Calculated properties

When α-Sr2CrO4 (I4/mmm) is calculated with PBE, the density of states within about 0.2 eV of the Fermi energy is 0.367 states/eV per atom, the near-E_F spin polarization is 96.13 % and the maximum atom-resolved spin moment is 1.738 μB.